Simulation summary

## CoNiSi4 (R-3m, rhombohedral)
DFT-PBEsol results
a-axis lattice constant: 3.769 Å
c-axis lattice parameter: 18.50 Å
volumetric mass density: 5.034 g/cm^3
average nearest-neighbour interatomic distance: 2.290 Å
minimum atomic pair distance r_min: 2.275 Å

## pyrochlore yttrium zirconate
DFT-r2SCAN results
a-axis lattice constant: 10.49 Å